v2-sregTM run on IrY₂Si₂ [C2/m], iridium-site manganese (MnIr), 1 in 6 finished: density of states within about 0.4 eV of the Fermi level = 0.603 states/eV per atom